Relaxed structures from a DFT study of Ti(CH3)Cl3 adsorbed on Al-terminated γ-TiAl(110) precovered with 3.7 CH3CH(CH2)CH3 per nm²

They can include metastable forms and reference structures, such as a clean host or a free molecule. Learned potentials proposed many of the starting structures, and made any amorphous part.

A slab (Al48C21Cl3H48Ti37), relaxed in rev-vdW-DF2 with the first 48 atoms held:
157
Lattice="12.1905 0 0 -4.0635 11.2331 0 0 0 30" pbc="T T F"
Al 0 1.404 6
Al 4.064 1.404 6
Al 8.127 1.404 6
Al 0 4.212 6
Al 4.064 4.212 6
Al 8.127 4.212 6
Al 0 7.021 6
Al 4.064 7.021 6
Al 8.127 7.021 6
Al 0 9.829 6
Al 4.064 9.829 6
Al 8.127 9.829 6
Ti 2.032 0 7.404
Ti 6.095 0 7.404
Ti 10.159 0 7.404
Ti 2.032 2.808 7.404
Ti 6.095 2.808 7.404
Ti 10.159 2.808 7.404
Ti -2.032 5.617 7.404
Ti 2.032 5.617 7.404
Ti 6.095 5.617 7.404
Ti -2.032 8.425 7.404
Ti 2.032 8.425 7.404
Ti 6.095 8.425 7.404
Al 0 1.404 8.808
Al 4.064 1.404 8.808
Al 8.127 1.404 8.808
Al 0 4.212 8.808
Al 4.064 4.212 8.808
Al 8.127 4.212 8.808
Al 0 7.021 8.808
Al 4.064 7.021 8.808
Al 8.127 7.021 8.808
Al 0 9.829 8.808
Al 4.064 9.829 8.808
Al 8.127 9.829 8.808
Ti 2.032 0 10.212
Ti 6.095 0 10.212
Ti 10.159 0 10.212
Ti 2.032 2.808 10.212
Ti 6.095 2.808 10.212
Ti 10.159 2.808 10.212
Ti -2.032 5.617 10.212
Ti 2.032 5.617 10.212
Ti 6.095 5.617 10.212
Ti -2.032 8.425 10.212
Ti 2.032 8.425 10.212
Ti 6.095 8.425 10.212
Al 0.005 1.393 11.643
Al 4.053 1.398 11.582
Al -0.012 4.214 11.648
Al 4.048 4.218 11.588
Al 8.128 4.194 11.627
Al 0 6.997 11.591
Al 4.072 7.047 11.579
Al 0.009 9.799 11.608
Al 8.135 9.829 11.586
Al 8.12 1.446 11.667
Al 8.137 7.002 11.653
Al 4.087 9.866 11.669
Ti 6.031 0.033 13.048
Ti 2.012 2.773 12.985
Ti 2.086 5.649 12.979
Ti 6.038 5.631 12.994
Ti -2.009 8.353 12.99
Ti 2.04 8.444 13.017
Ti 6.145 8.447 13.02
Ti -1.952 11.172 12.967
Ti 10.166 0.095 13.072
Ti 5.91 2.82 13.107
Ti 10.143 5.562 13.188
Ti 10.316 2.817 13.257
Al 0.084 7.008 14.248
Al 8.212 9.851 14.21
Al 7.975 4.198 14.284
Al 4.05 7.042 14.263
Al 3.919 1.372 14.407
Al 0.298 4.217 14.407
Al 3.933 4.261 14.437
Al 8.035 1.472 14.472
Al 3.893 9.827 14.534
Al 0.077 9.746 14.72
Al 8.079 7.095 14.799
Al 0.541 1.31 14.853
H 10.149 3.223 15.475
C -1.385 4.134 15.566
H 10.127 5.017 15.6
Ti 6.006 2.806 15.809
H 5.946 9.168 15.927
C 5.08 9.797 16.194
H 5.498 10.808 16.33
C 7.542 1.333 16.611
Cl 7.611 4.367 16.582
H -3.019 8.433 16.565
H 7.206 0.297 16.734
Cl 4.434 1.25 16.674
Cl 4.343 4.431 16.726
H 0.881 5.533 16.739
H 3.696 7.378 16.712
H -0.754 8.383 16.697
C -0.34 9.407 16.686
H 7.918 10.989 16.697
C 0.101 0.818 16.786
H 8.626 1.38 16.811
C 8.326 7.74 16.753
H -1.218 10.057 16.85
H 0.069 3.24 16.887
C -0.698 4.022 16.97
H 7.461 8.399 16.951
H 11.356 1.333 17.066
H 5.413 7.333 17.179
H -0.684 6.168 17.314
H 2.095 2.765 17.374
C 0.005 5.311 17.374
H 1.659 7.658 17.356
H 7.115 1.899 17.471
C 4.431 7.738 17.458
C 4.462 9.263 17.499
H 1.526 10.195 17.468
H 1.96 0.215 17.643
H 3.425 9.624 17.598
H 9.177 6.009 17.717
H 9.953 2.692 17.802
C 0.694 9.562 17.827
C 1.124 0.869 17.942
C 8.65 6.924 18.027
C 10.53 3.584 18.081
H 6.635 6.036 18.245
C 1.278 8.21 18.228
C 1.73 2.237 18.267
H 9.815 4.378 18.334
H 0.371 5.245 18.41
H 4.138 7.289 18.419
H -1.665 7.963 18.467
H 0.508 7.595 18.714
H 6.286 9.472 18.679
C 5.231 9.778 18.721
H 1.009 2.885 18.787
C 7.417 6.519 18.842
H 5.206 10.878 18.765
H 3.801 0.008 18.888
H 2.591 2.117 18.944
H 2.102 8.33 18.947
H -1.091 3.345 18.993
C -2.592 7.671 18.971
H 8.264 10.491 19.04
C 0.137 10.239 19.089
C 0.516 0.273 19.217
H 6.972 7.407 19.318
H -3.065 8.588 19.355
H -0.67 9.639 19.535
H 11.861 0.889 19.567
H 7.703 5.822 19.647
H 4.799 9.387 19.657
H -2.329 7.042 19.838
H 0.934 10.343 19.845
H 1.259 0.225 20.03

A slab (Al48C21Cl3H48Ti37), relaxed in rev-vdW-DF2 with the first 48 atoms held:
157
Lattice="12.1905 0 0 -4.0635 11.2331 0 0 0 30" pbc="T T F"
Al 0 1.404 6
Al 4.064 1.404 6
Al 8.127 1.404 6
Al 0 4.212 6
Al 4.064 4.212 6
Al 8.127 4.212 6
Al 0 7.021 6
Al 4.064 7.021 6
Al 8.127 7.021 6
Al 0 9.829 6
Al 4.064 9.829 6
Al 8.127 9.829 6
Ti 2.032 0 7.404
Ti 6.095 0 7.404
Ti 10.159 0 7.404
Ti 2.032 2.808 7.404
Ti 6.095 2.808 7.404
Ti 10.159 2.808 7.404
Ti -2.032 5.617 7.404
Ti 2.032 5.617 7.404
Ti 6.095 5.617 7.404
Ti -2.032 8.425 7.404
Ti 2.032 8.425 7.404
Ti 6.095 8.425 7.404
Al 0 1.404 8.808
Al 4.064 1.404 8.808
Al 8.127 1.404 8.808
Al 0 4.212 8.808
Al 4.064 4.212 8.808
Al 8.127 4.212 8.808
Al 0 7.021 8.808
Al 4.064 7.021 8.808
Al 8.127 7.021 8.808
Al 0 9.829 8.808
Al 4.064 9.829 8.808
Al 8.127 9.829 8.808
Ti 2.032 0 10.212
Ti 6.095 0 10.212
Ti 10.159 0 10.212
Ti 2.032 2.808 10.212
Ti 6.095 2.808 10.212
Ti 10.159 2.808 10.212
Ti -2.032 5.617 10.212
Ti 2.032 5.617 10.212
Ti 6.095 5.617 10.212
Ti -2.032 8.425 10.212
Ti 2.032 8.425 10.212
Ti 6.095 8.425 10.212
Al 0.01 1.369 11.621
Al 4.062 1.429 11.627
Al 8.119 1.412 11.65
Al -0.002 4.21 11.605
Al 4.054 4.214 11.63
Al 8.14 4.189 11.615
Al -0.001 7.024 11.581
Al 4.053 7.011 11.59
Al 0.007 9.846 11.62
Al 8.133 9.833 11.595
Al 8.134 7.023 11.651
Al 4.057 9.837 11.656
Ti 2.088 0.016 13.028
Ti 1.941 2.803 13.038
Ti -2.015 5.589 12.99
Ti 1.985 5.594 13.029
Ti 6.13 5.591 13.037
Ti 1.999 8.43 13.023
Ti 6.088 8.422 12.97
Ti -1.992 8.458 12.998
Ti 6.049 0.023 13.072
Ti 10.153 0.033 13.067
Ti 6.074 2.836 13.111
Ti 10.282 2.76 13.057
Al 4.04 7.009 14.241
Al -0.037 7.01 14.254
Al 8.156 9.837 14.253
Al 3.952 1.449 14.449
Al 8.303 4.192 14.397
Al 3.969 4.254 14.425
Al 8.092 1.428 14.478
Al 8.358 7.041 14.63
Al 3.907 9.768 14.622
Al -0.069 1.345 14.775
Al 0.084 4.216 14.785
Al 0.115 9.822 14.842
Ti 6.145 2.897 15.809
H 6.842 8.089 16.271
H 5.44 8.877 16.419
H 6.73 0.242 16.515
C 7.307 1.176 16.525
C 7.637 7.36 16.49
C 4.637 9.62 16.506
H 1.002 0.054 16.639
Cl 4.92 4.795 16.586
H 8.355 0.937 16.74
C 0.38 0.966 16.715
Cl 4.292 1.633 16.743
Cl 8.086 4.076 16.713
C -0.21 4.755 16.722
H -0.066 5.859 16.705
H 0.843 8.323 16.677
H 5.164 10.565 16.699
H 10.056 2.06 16.78
H 7.112 6.444 16.804
H -0.904 8.531 16.78
C 0.048 9.096 16.758
H 2.392 3.803 16.922
H -1.297 4.609 16.852
H 1.085 1.756 17.027
H 3.416 7.186 16.955
H -1.993 6.598 17.285
H -3.187 8.821 17.3
H 7.02 1.736 17.447
H 2.672 9.473 17.426
H 6.929 11 17.498
H 2.302 5.442 17.601
C 8.486 7.901 17.644
C 3.715 9.216 17.673
C 11.476 0.724 17.77
C 10.383 1.791 17.797
C 2.041 4.39 17.783
H -1.457 11.2 17.777
C 3.79 7.702 17.857
C 0.544 4.23 17.95
H 4.83 7.38 18.017
H 1.021 10.576 18.019
H 0.344 3.158 18.05
C 9.533 6.899 18.104
C 0.217 9.824 18.111
H 10.718 2.717 18.279
H 9.514 1.44 18.374
H 9.046 5.99 18.491
C -1.057 10.535 18.547
H 6.861 9.046 18.556
H 2.601 4.048 18.67
H 3.194 7.345 18.709
C 7.593 8.275 18.831
H -1.831 9.788 18.78
H -2.037 7.311 18.913
H 3.934 11.03 18.88
H 1.483 8.245 18.975
C 4.055 9.941 18.982
C -0.15 0.562 19.189
C 0.06 4.901 19.24
H 0.262 5.983 19.215
H 7.038 7.388 19.179
C 0.609 8.853 19.233
H 5.093 9.745 19.289
H -3.513 10.957 19.262
H -1.023 4.767 19.388
H -0.222 8.165 19.447
H 0.383 1.476 19.501
H -0.888 11.134 19.456
H 8.187 8.653 19.68
H 3.395 9.607 19.797
H 11.226 0.387 19.911
H 0.579 4.48 20.117
H 0.831 9.402 20.162

A slab (Al48C21Cl3H48Ti37), relaxed in rev-vdW-DF2 with the first 48 atoms held:
157
Lattice="12.1905 0 0 -4.0635 11.2331 0 0 0 30" pbc="T T F"
Al 0 1.404 6
Al 4.064 1.404 6
Al 8.127 1.404 6
Al 0 4.212 6
Al 4.064 4.212 6
Al 8.127 4.212 6
Al 0 7.021 6
Al 4.064 7.021 6
Al 8.127 7.021 6
Al 0 9.829 6
Al 4.064 9.829 6
Al 8.127 9.829 6
Ti 2.032 0 7.404
Ti 6.095 0 7.404
Ti 10.159 0 7.404
Ti 2.032 2.808 7.404
Ti 6.095 2.808 7.404
Ti 10.159 2.808 7.404
Ti -2.032 5.617 7.404
Ti 2.032 5.617 7.404
Ti 6.095 5.617 7.404
Ti -2.032 8.425 7.404
Ti 2.032 8.425 7.404
Ti 6.095 8.425 7.404
Al 0 1.404 8.808
Al 4.064 1.404 8.808
Al 8.127 1.404 8.808
Al 0 4.212 8.808
Al 4.064 4.212 8.808
Al 8.127 4.212 8.808
Al 0 7.021 8.808
Al 4.064 7.021 8.808
Al 8.127 7.021 8.808
Al 0 9.829 8.808
Al 4.064 9.829 8.808
Al 8.127 9.829 8.808
Ti 2.032 0 10.212
Ti 6.095 0 10.212
Ti 10.159 0 10.212
Ti 2.032 2.808 10.212
Ti 6.095 2.808 10.212
Ti 10.159 2.808 10.212
Ti -2.032 5.617 10.212
Ti 2.032 5.617 10.212
Ti 6.095 5.617 10.212
Ti -2.032 8.425 10.212
Ti 2.032 8.425 10.212
Ti 6.095 8.425 10.212
Al 0.01 1.381 11.649
Al 4.053 1.417 11.581
Al -0.002 4.205 11.623
Al 4.057 4.241 11.585
Al 8.13 4.171 11.626
Al -0.005 6.988 11.599
Al 4.07 7.05 11.579
Al -0.002 9.804 11.581
Al 8.141 9.844 11.603
Al 8.125 1.422 11.692
Al 8.126 7.02 11.654
Al 4.069 9.865 11.688
Ti 2.032 2.842 12.96
Ti 10.126 5.545 13.023
Ti 2.048 5.647 12.981
Ti 6.099 5.618 13.01
Ti -1.974 8.367 13.005
Ti 1.973 8.43 13.016
Ti 6.119 8.486 12.994
Ti -1.912 11.176 13.01
Ti 1.888 11.232 13.024
Ti 5.93 2.851 13.102
Ti 10.19 0.082 13.242
Ti 10.341 2.767 13.222
Al 4.066 7.055 14.223
Al -0.01 6.914 14.3
Al 8.288 9.811 14.256
Al 0.346 1.374 14.401
Al 3.948 1.425 14.415
Al 7.823 1.42 14.418
Al 8.19 4.174 14.369
Al 3.96 4.311 14.407
Al 8.238 7.024 14.636
Al 3.813 9.774 14.628
Al -0.001 9.772 14.834
Al 0.895 4.308 15.042
H 10.041 0.472 15.394
C 10.795 1.3 15.503
H 10.212 2.255 15.555
Ti 6.04 2.933 15.815
H 6.892 8.143 16.412
C 7.274 1.225 16.538
C 7.579 7.29 16.537
H 5.243 8.841 16.53
H 6.785 0.244 16.57
Cl 4.702 4.758 16.648
C 4.431 9.586 16.556
H 8.421 10.416 16.618
Cl 4.213 1.627 16.706
Cl 7.962 4.085 16.703
H 8.342 1.111 16.769
H 6.929 6.432 16.773
H 0.744 8.421 16.814
H -1.013 8.514 16.781
C -0.099 9.141 16.783
H 4.919 10.543 16.78
C 11.448 1.085 16.928
H 1.612 2.935 16.907
H 2.952 7.268 16.883
H 0.239 1.585 16.951
C 1.003 3.858 16.991
H -2.054 6.259 17.072
H 6.737 10.25 17.178
H -0.002 3.539 17.307
C 7.641 10.86 17.262
H 6.913 1.783 17.434
H -1.785 11.184 17.369
H 9.056 8.536 17.454
H 2.467 9.625 17.491
C 8.52 7.603 17.705
C 3.473 9.221 17.699
H 10.286 2.744 17.799
H 2.443 5.29 17.755
C 3.362 7.707 17.811
H 0.22 6.383 17.911
C 10.611 1.723 18.047
C 9.586 6.549 17.983
H 4.356 7.263 17.982
H 0.717 10.744 17.986
C 1.592 4.706 18.129
C -0.084 9.99 18.071
H 9.713 1.122 18.258
C -1.412 10.712 18.289
H 8.013 10.78 18.294
H 9.145 5.638 18.416
H 2.709 7.399 18.638
H -2.168 9.987 18.627
C 0.55 5.667 18.677
H -1.878 6.934 18.71
H 2.907 3.125 18.879
H 6.954 8.626 18.858
H 11.202 1.764 18.976
H -0.338 5.111 19.024
C 7.717 7.847 18.992
C 3.938 9.819 19.033
H 3.961 10.92 18.993
H 2.736 0.258 19.063
C 2.119 3.798 19.249
H 7.198 6.92 19.29
H 1.177 8.643 19.261
C 0.218 9.168 19.331
H 4.952 9.468 19.285
H 0.937 6.24 19.533
H -0.566 8.414 19.505
H 1.304 3.176 19.659
H 8.373 8.148 19.826
H 3.268 9.529 19.858
H 2.538 4.394 20.077
H 0.252 9.824 20.217

A slab (Al48C21Cl3H48Ti37), relaxed in rev-vdW-DF2 with the first 48 atoms held:
157
Lattice="12.1905 0 0 -4.0635 11.2331 0 0 0 30" pbc="T T F"
Al 0 1.404 6
Al 4.064 1.404 6
Al 8.127 1.404 6
Al 0 4.212 6
Al 4.064 4.212 6
Al 8.127 4.212 6
Al 0 7.021 6
Al 4.064 7.021 6
Al 8.127 7.021 6
Al 0 9.829 6
Al 4.064 9.829 6
Al 8.127 9.829 6
Ti 2.032 0 7.404
Ti 6.095 0 7.404
Ti 10.159 0 7.404
Ti 2.032 2.808 7.404
Ti 6.095 2.808 7.404
Ti 10.159 2.808 7.404
Ti -2.032 5.617 7.404
Ti 2.032 5.617 7.404
Ti 6.095 5.617 7.404
Ti -2.032 8.425 7.404
Ti 2.032 8.425 7.404
Ti 6.095 8.425 7.404
Al 0 1.404 8.808
Al 4.064 1.404 8.808
Al 8.127 1.404 8.808
Al 0 4.212 8.808
Al 4.064 4.212 8.808
Al 8.127 4.212 8.808
Al 0 7.021 8.808
Al 4.064 7.021 8.808
Al 8.127 7.021 8.808
Al 0 9.829 8.808
Al 4.064 9.829 8.808
Al 8.127 9.829 8.808
Ti 2.032 0 10.212
Ti 6.095 0 10.212
Ti 10.159 0 10.212
Ti 2.032 2.808 10.212
Ti 6.095 2.808 10.212
Ti 10.159 2.808 10.212
Ti -2.032 5.617 10.212
Ti 2.032 5.617 10.212
Ti 6.095 5.617 10.212
Ti -2.032 8.425 10.212
Ti 2.032 8.425 10.212
Ti 6.095 8.425 10.212
Al 0.013 1.37 11.628
Al 4.064 1.428 11.621
Al 8.114 1.412 11.649
Al -0.005 4.215 11.614
Al 4.056 4.217 11.628
Al 8.134 4.187 11.615
Al -0.001 7.023 11.58
Al 4.056 7.015 11.594
Al 8.131 7.024 11.644
Al 0.01 9.839 11.617
Al 8.134 9.833 11.595
Al 4.06 9.839 11.658
Ti 2.106 0.002 13.015
Ti 1.956 2.811 13.021
Ti 10.262 2.76 13.049
Ti 1.996 5.605 13.033
Ti 6.126 5.596 13.036
Ti 10.149 5.597 12.984
Ti -1.994 8.447 13.005
Ti 2.007 8.43 13.026
Ti 6.097 8.425 12.974
Ti 6.045 0.023 13.069
Ti 10.157 0.035 13.069
Ti 6.061 2.837 13.115
Al -0.032 7.008 14.248
Al 4.051 7.017 14.254
Al 8.161 9.833 14.254
Al 3.944 1.446 14.442
Al 8.289 4.192 14.406
Al 3.976 4.261 14.429
Al 8.075 1.431 14.477
Al 3.906 9.777 14.615
Al 0.007 1.346 14.713
Al 0.076 4.221 14.731
Al 8.348 7.044 14.662
Al 0.09 9.817 14.836
Ti 6.123 2.887 15.819
H 6.802 8.008 16.318
H 5.563 9.02 16.361
H 6.73 0.229 16.525
C 7.277 1.181 16.542
C 7.639 7.329 16.535
C 4.722 9.716 16.47
H 1.186 0.118 16.563
C 0.503 0.983 16.645
C -0.363 4.731 16.648
Cl 4.881 4.749 16.633
H -0.47 5.834 16.591
H 0.932 8.331 16.624
H 5.204 10.688 16.637
Cl 4.239 1.622 16.734
H 10.114 1.899 16.669
Cl 8.079 4.046 16.724
C 0.111 9.071 16.746
H 8.327 0.987 16.787
H -1.392 4.357 16.787
H 2.301 5.046 16.8
H -0.819 8.468 16.794
H 7.167 6.391 16.867
H 1.149 1.824 16.954
H 3.659 7.214 16.996
H -3.183 8.824 17.294
H -2.012 6.586 17.374
H 2.785 9.456 17.423
H 7.109 10.942 17.44
H 6.943 1.733 17.455
C 11.614 0.69 17.696
C 10.496 1.724 17.688
C 8.482 7.921 17.67
C 3.847 9.275 17.662
C 1.804 5.237 17.76
H 1.571 6.312 17.803
H -1.416 11.12 17.822
H 0.783 3.365 17.878
C 0.52 4.434 17.867
C 4.021 7.774 17.875
H 5.079 7.517 18.017
H 1.081 10.558 18
H 10.858 2.688 18.061
C 0.298 9.785 18.103
C 9.516 6.929 18.176
H 9.665 1.419 18.341
H 6.862 9.102 18.547
H 2.515 5.006 18.568
H 9.019 6.04 18.596
C -0.981 10.459 18.578
H 3.464 7.404 18.747
C 7.597 8.346 18.846
H -1.732 9.692 18.825
H 3.923 11.12 18.845
H 1.66 8.271 18.939
H -2.056 7.37 18.972
C 4.144 10.048 18.955
C -0.015 0.596 19.122
C -0.171 4.756 19.2
H 7.05 7.474 19.242
C 0.742 8.808 19.2
H -3.347 11.023 19.229
H -1.146 4.257 19.307
H -0.342 5.838 19.292
H 5.198 9.95 19.251
H 0.478 1.542 19.403
H -0.041 8.057 19.381
H -0.804 11.057 19.486
H 8.201 8.763 19.669
H 11.364 0.415 19.847
H 3.528 9.665 19.784
H 0.464 4.444 20.046
H 0.915 9.343 20.149

A slab (Al48C21Cl3H48Ti37), relaxed in rev-vdW-DF2 with the first 48 atoms held:
157
Lattice="12.1905 0 0 -4.0635 11.2331 0 0 0 30" pbc="T T F"
Al 0 1.404 6
Al 4.064 1.404 6
Al 8.127 1.404 6
Al 0 4.212 6
Al 4.064 4.212 6
Al 8.127 4.212 6
Al 0 7.021 6
Al 4.064 7.021 6
Al 8.127 7.021 6
Al 0 9.829 6
Al 4.064 9.829 6
Al 8.127 9.829 6
Ti 2.032 0 7.404
Ti 6.095 0 7.404
Ti 10.159 0 7.404
Ti 2.032 2.808 7.404
Ti 6.095 2.808 7.404
Ti 10.159 2.808 7.404
Ti -2.032 5.617 7.404
Ti 2.032 5.617 7.404
Ti 6.095 5.617 7.404
Ti -2.032 8.425 7.404
Ti 2.032 8.425 7.404
Ti 6.095 8.425 7.404
Al 0 1.404 8.808
Al 4.064 1.404 8.808
Al 8.127 1.404 8.808
Al 0 4.212 8.808
Al 4.064 4.212 8.808
Al 8.127 4.212 8.808
Al 0 7.021 8.808
Al 4.064 7.021 8.808
Al 8.127 7.021 8.808
Al 0 9.829 8.808
Al 4.064 9.829 8.808
Al 8.127 9.829 8.808
Ti 2.032 0 10.212
Ti 6.095 0 10.212
Ti 10.159 0 10.212
Ti 2.032 2.808 10.212
Ti 6.095 2.808 10.212
Ti 10.159 2.808 10.212
Ti -2.032 5.617 10.212
Ti 2.032 5.617 10.212
Ti 6.095 5.617 10.212
Ti -2.032 8.425 10.212
Ti 2.032 8.425 10.212
Ti 6.095 8.425 10.212
Al -0.026 1.429 11.579
Al 4.067 1.383 11.627
Al 8.163 1.377 11.613
Al 4.054 4.189 11.645
Al 8.138 4.211 11.595
Al -0.007 7.046 11.624
Al 8.111 7.016 11.578
Al 4.082 9.812 11.611
Al 8.108 9.827 11.569
Al -0.006 4.296 11.657
Al 4.065 6.981 11.678
Al 0.013 9.847 11.722
Ti 1.911 0.069 12.965
Ti 6.237 2.754 13.033
Ti 10.21 2.838 12.999
Ti 1.878 2.86 13.011
Ti 6.12 5.567 13.038
Ti 10.021 5.701 13.046
Ti 2.113 8.381 13.029
Ti 6.16 8.353 13.019
Ti -2.151 8.476 13.012
Ti 6.154 11.222 12.981
Ti 6.185 0.002 13.167
Ti 2.012 5.626 13.28
Al 3.84 1.394 14.253
Al -0.163 7.223 14.271
Al 4.207 9.756 14.254
Al 8.066 9.841 14.29
Al 4.18 4.095 14.362
Al 8.199 4.204 14.41
Al 8.369 1.367 14.45
Al -0.276 4.328 14.458
Al -0.307 1.405 14.761
Al 4.457 7.034 14.817
Al 8.399 7.062 14.984
Al -1.256 9.906 15.159
H 2.127 5.323 15.43
Cl 5.361 0.101 15.625
Ti 6.222 2.444 15.644
C 1.256 4.694 15.78
H 1.708 3.711 15.979
C 7.942 1.268 16.567
Cl 7.478 4.225 16.628
H -0.366 7.009 16.561
H 1.401 7.352 16.555
H 8.031 0.178 16.658
C 0.243 1.286 16.713
Cl 4.309 3.498 16.719
H 6.157 10.879 16.694
H 0.926 0.42 16.756
C 4.286 6.848 16.828
H 2.997 9.295 16.765
H 8.871 1.738 16.919
H 0.898 2.149 16.928
H 7.919 8.482 16.922
H 5.081 6.103 17.027
C 8.062 7.384 16.984
H -1.282 4.813 17.079
C 0.833 5.31 17.141
H 3.35 6.332 17.103
C 0.6 6.806 17.072
H 7.04 6.993 17.136
C -1.292 9.719 17.16
H 7.186 1.546 17.342
H -1.363 8.627 17.271
H 3.498 1.072 17.436
H 5.387 8.607 17.423
H -2.304 10.083 17.423
H 10.636 1.942 17.723
C -0.406 4.647 17.734
C 6.586 11.026 17.698
C 11.379 1.128 17.82
H 1.681 5.133 17.833
C 4.498 8.046 17.765
C 3.306 8.999 17.784
H 0.734 10.075 17.814
H -0.273 3.57 17.857
H 7.288 10.199 17.875
H -2.227 7.204 18.054
H 0.486 7.231 18.08
C -0.286 10.266 18.188
C 8.887 7.125 18.282
H 2.439 8.518 18.261
C 3.606 0.539 18.388
H 9.079 4.927 18.39
H 3.528 9.914 18.358
H 5.776 10.935 18.439
H -0.645 5.078 18.719
H 4.458 0.978 18.933
H 2.696 0.745 18.972
C 8.686 5.769 18.968
H 8.781 9.211 18.966
C -0.201 1.235 19.226
H 7.62 5.576 19.168
H 5.623 6.874 19.235
C 4.765 7.56 19.197
C 8.553 8.201 19.328
H 0.488 0.395 19.408
H 0.369 2.167 19.361
H -0.319 8.48 19.484
H 3.885 7.015 19.578
H 7.483 8.167 19.584
C -0.392 9.576 19.557
H 9.209 5.773 19.938
H 4.965 8.402 19.881
H 11.207 1.198 20.001
H -1.352 9.81 20.04
H 0.412 9.924 20.226
H 9.127 8.041 20.255

A slab (Al48C21Cl3H48Ti37), relaxed in rev-vdW-DF2 with the first 48 atoms held:
157
Lattice="12.1905 0 0 -4.0635 11.2331 0 0 0 30" pbc="T T F"
Al 0 1.404 6
Al 4.064 1.404 6
Al 8.127 1.404 6
Al 0 4.212 6
Al 4.064 4.212 6
Al 8.127 4.212 6
Al 0 7.021 6
Al 4.064 7.021 6
Al 8.127 7.021 6
Al 0 9.829 6
Al 4.064 9.829 6
Al 8.127 9.829 6
Ti 2.032 0 7.404
Ti 6.095 0 7.404
Ti 10.159 0 7.404
Ti 2.032 2.808 7.404
Ti 6.095 2.808 7.404
Ti 10.159 2.808 7.404
Ti -2.032 5.617 7.404
Ti 2.032 5.617 7.404
Ti 6.095 5.617 7.404
Ti -2.032 8.425 7.404
Ti 2.032 8.425 7.404
Ti 6.095 8.425 7.404
Al 0 1.404 8.808
Al 4.064 1.404 8.808
Al 8.127 1.404 8.808
Al 0 4.212 8.808
Al 4.064 4.212 8.808
Al 8.127 4.212 8.808
Al 0 7.021 8.808
Al 4.064 7.021 8.808
Al 8.127 7.021 8.808
Al 0 9.829 8.808
Al 4.064 9.829 8.808
Al 8.127 9.829 8.808
Ti 2.032 0 10.212
Ti 6.095 0 10.212
Ti 10.159 0 10.212
Ti 2.032 2.808 10.212
Ti 6.095 2.808 10.212
Ti 10.159 2.808 10.212
Ti -2.032 5.617 10.212
Ti 2.032 5.617 10.212
Ti 6.095 5.617 10.212
Ti -2.032 8.425 10.212
Ti 2.032 8.425 10.212
Ti 6.095 8.425 10.212
Al 8.119 1.367 11.62
Al -0.001 4.227 11.618
Al 4.068 4.24 11.63
Al 8.122 4.176 11.617
Al 0 7.016 11.621
Al 8.139 7.022 11.592
Al -0.003 9.82 11.626
Al 4.053 9.811 11.645
Al 8.145 9.847 11.597
Al 0.015 1.435 11.653
Al 4.062 1.408 11.652
Al 4.051 7.023 11.699
Ti 2.026 0.034 13.027
Ti 10.212 0.002 13.023
Ti 6.099 2.769 13.009
Ti 10.109 2.798 13.018
Ti 6.175 5.594 12.978
Ti 10.088 5.568 13.034
Ti -2.055 8.43 13.003
Ti 6.149 8.453 12.982
Ti 2.053 2.895 13.072
Ti 1.994 11.167 13.084
Ti 1.985 5.646 13.161
Ti 1.961 8.41 13.173
Al 8.14 1.34 14.327
Al -0.103 4.187 14.289
Al 4.207 4.28 14.31
Al 8.138 7.034 14.334
Al -0.125 9.844 14.332
Al 4.174 9.811 14.331
Al 8.164 9.824 14.309
Al -0.217 6.999 14.357
Al 8.133 4.184 14.708
Al 0.296 1.417 14.755
Al 3.938 1.433 14.776
H 2.449 6.112 15.131
Al 5.232 6.997 15.082
C 1.719 6.984 15.157
H 2.361 7.915 15.216
H -0.132 6.723 16.4
H 2.201 11.145 16.383
C 0.981 6.861 16.554
C -0.193 1.51 16.701
H 11.005 1.992 16.703
C 7.742 4.15 16.694
H 1.275 4.696 16.711
H 10.467 4.709 16.709
C 4.11 1.724 16.777
H 6.833 3.523 16.78
H 0.78 9.014 16.829
H 4.724 2.637 16.92
H 7.342 10.672 16.892
H -2.328 10.778 16.857
H 7.422 5.17 16.982
C 4.848 7.118 17.033
H 3.086 2.003 17.095
H 3.764 7.299 17.107
H 7.605 7.663 17.149
H 0.493 2.22 17.207
H 9.165 2.665 17.337
C 1.403 5.607 17.319
H 5.593 9.144 17.274
C 6.124 0.306 17.403
C 1.096 8.126 17.398
C 11.942 0.2 17.501
H 6.733 1.223 17.49
H 5.017 6.124 17.489
H 0 10.927 17.5
H 2.465 5.663 17.607
C 4.653 0.613 17.692
C 8.812 3.659 17.678
C 10.019 4.6 17.711
H 2.132 8.294 17.723
C 5.593 8.194 17.847
C -2.905 10.911 17.788
H 9.709 5.606 18.047
C 7.046 7.787 18.095
H 2.468 10.802 18.115
H 0.797 5.492 18.229
H 0.459 8.052 18.293
H -2.921 9.945 18.317
H 1.704 0.398 18.417
H -1.394 4.232 18.399
H 10.101 0.647 18.598
H 7.087 6.826 18.634
H 7.578 8.536 18.698
C 11.151 0.384 18.802
H 3.857 8.816 19.031
H 7.394 2.793 19.106
C 8.249 3.485 19.094
C 4.488 0.961 19.177
C 4.888 8.46 19.184
H 3.446 1.215 19.423
H 11.591 1.196 19.404
H 5.112 1.83 19.436
H 7.098 10.704 19.417
H 7.9 4.452 19.491
H 4.797 0.119 19.819
H 9.016 3.093 19.783
H 4.843 7.537 19.783
H 5.417 9.224 19.775
Cl 4.655 4.648 19.97
Cl 1.243 3.318 20.222
H 1.939 6.785 20.205
Ti 2.824 4.517 21.18
C 2.101 6.434 21.237
H 2.842 7.079 21.736
H 1.152 6.446 21.796
Cl 3.198 3.961 23.268
